DFT results

NF3 on unpassivated, bare Co(0001), undissociated, 1.19 molecules/nm² | r2SCAN+rVV10 (remark: at best metastable, as a reacted form is lower in r2SCAN+rVV10) | minimum N-Co distance between adsorbate N and surface Co 2.00 Å | largest Δr(F–N) upon adsorption 0.017 Å
SiHN(C(CH3)(NCH(CH3)2))(CH(CH3)2)* on Co/Si-terminated CoSi(100) | rev-vdW-DF2 | nearest surface Co distance from adsorbate N 1.97 Å | nearest surface Si distance from adsorbate N 2.02 Å | nearest surface Co distance from adsorbate Si 2.15 Å | shortest silicon-silicon bond from adsorbate to surface 2.49 Å | longest carbon-carbon bond length in the adsorbate 1.53 Å | r_max(C–N), adsorbate-internal bonds 1.52 Å
Co(CO)3(NO) on the bare CoSi2(111) surface, terminated by a complete Si-Co-Si trilayer, undissociated, 0.91 molecules/nm² | rev-vdW-DF2 (remark: at best metastable, as a reacted form is lower in r2SCAN+rVV10) | minimum N-Co distance between adsorbate N and surface Co 1.90 Å